First-principles data

Q: What does r²SCAN on r²SCAN+rVV10 geometries give for a Cl atom (in Cl2OV; bonded to V) of the adsorbed product of the step O-H* + VOCl3 → O-VOCl2* + HCl on hydroxylated monoclinic HfO2(-111), with 2.3 terminal OH and 2.3 bridging OH per nm² (coverage 0.76 per nm²) (remark: the product may have lower forms)?
A: The ground-state partial charge on Cl from Bader analysis is -0.48 e, the Bader charge of Cl with the core hole (hole charge included) is 0.12 e and the screening electrons gained by the adsorbate with the core hole (Bader count, which overstates charge transfer) is 0.34.